transition-state theory on r2SCAN+rVV10 run on amorphous SiO2 with 4.1 OH per nm², reaction CH3O3S* + H2 → MeSO3H + H* at a full inhibitor layer of methanesulfonic acid (bound by MeSO3H + OH* → CH3SO3* + H2O; 3.4 per nm²), 1.45 nm² cell, gas at 10 Pa (remark: this method missed its lab check on layers' densities and losses; one patch of a glass that a learned potential made; the slab has a lower form) finished: log10(k_des/s⁻¹) of the gaseous product at 250 °C = 10.7, log10 of the probability of reaction per gas-surface collision at 250 °C = -19.7